Simulation summary

HfSiTe4 (#36), (110)-oriented surface, 7.6 Å film by PET-MAD-S 1.6 (machine-learned potential) -> surface formation energy 0.6 J/m2
IrTe2 (Pa-3), (001) surface, 6.5 Å film by PET-MAD-S 1.6 (machine-learned potential) -> surface formation energy 0.4 J/m2
2H-NbLiS2, (10-10)-oriented surface, 14.4 Å film by GGA-PBE (remark: doubtful: it includes the strain energy of another functional's geometry) -> surface formation energy 1.5 J/m2
alpha-cristobalite-like CO2, (100)-oriented surface, 8.2 Å film by DFT-LDA (remark: doubtful: it includes the strain energy of another functional's geometry) -> surface formation energy 0.1 J/m2
antifluorite Mg2Sn (Fm-3m), (110) surface, 7.1 Å film by PBE+D3(BJ) (remark: doubtful: it includes the strain energy of another functional's geometry) -> surface formation energy 0.9 J/m2
W6Ta (#69), (010)-oriented surface, 4.5 Å film by SevenNet-0 (machine-learned potential) -> surface formation energy 2.9 J/m2
GaAlO3 (R3c), (11-20) surface, 7.4 Å film by GGA-PBE -> surface formation energy 1.5 J/m2
rutile SnO2 (#136), (001)-oriented surface, 4.9 Å film by rigid-ion Morse (force field) -> surface formation energy 2.7 J/m2
cristobalite-type GeO2 (#92), (001)-oriented surface, 7.3 Å film by GGA-PBE -> surface formation energy 1.4 J/m2
ordered Cd0.5Zn0.5Se0.5Te0.5 (#156), (11-20)-oriented surface, 4.4 Å film by PET-OMat-S (machine-learned potential) -> surface formation energy 0.2 J/m2
ordered Cd0.5Zn0.5Se (#160), (11-20)-oriented surface, 10.3 Å film by Stillinger-Weber (force field) -> surface formation energy 0.8 J/m2
PdK2C2 (#164), (11-20)-oriented surface, 5.2 Å film by GGA-PBE -> surface formation energy 0.3 J/m2
CuAu-type BiNa, (110)-oriented surface, 14.4 Å film by GGA-PBE (remark: doubtful: it includes the strain energy of another functional's geometry) -> surface formation energy 0.3 J/m2
Hf2TaC3 (I4/mmm), (001) surface, 13.7 Å film by MACE-MPA-0 (machine-learned potential) -> surface formation energy 2.1 J/m2
Mo (#229), (110)-oriented surface, 17.9 Å film by r²SCAN+rVV10 (remark: doubtful: it includes the strain energy of another functional's geometry) -> surface formation energy 3.4 J/m2; vs measured: Mo (bcc, Im-3m): mean surface energy 2.2 J/m²
Cs3BrI2 (Cmmm), (100) surface, 15.7 Å film by MACE-MPA-0 (machine-learned potential) -> surface formation energy 0.1 J/m2
GaBSb2 (P3m1), (11-20) surface, 7.9 Å film by GGA-PBEsol -> surface formation energy 0.4 J/m2
ZnCdMgTe3 (#186), (10-10)-oriented surface, 7.7 Å film by GGA-PBEsol -> surface formation energy 0.3 J/m2
FeSb2 (#58), (010)-oriented surface, 6.4 Å film by GGA-PBE (remark: doubtful: it includes the strain energy of another functional's geometry) -> surface formation energy 1.0 J/m2
VTiTa2C4 (#12), (010)-oriented surface, 4.6 Å film by PET-OMAD-S (machine-learned potential) -> surface formation energy 3.7 J/m2
Ge2Sc2Se2Te3 (#8), (010)-oriented surface, 5.7 Å film by PET-MAD-S 1.6 (machine-learned potential) -> surface formation energy 0.2 J/m2
bcc Ta, (001)-oriented surface, 6.6 Å film by GGA-PBE (remark: doubtful: it includes the strain energy of another functional's geometry) -> surface formation energy 2.8 J/m2; vs measured: Ta (Im-3m): mean surface energy 2.5 J/m² (solid at melting point)
zincite (ZnO), (10-10)-oriented surface, 11.4 Å film by DFT-LDA (remark: doubtful: it includes the strain energy of another functional's geometry) -> surface formation energy 1.0 J/m2
Lu (#194), (0001)-oriented surface, 5.5 Å film by revPBE (remark: doubtful: it includes the strain energy of another functional's geometry) -> surface formation energy 1.0 J/m2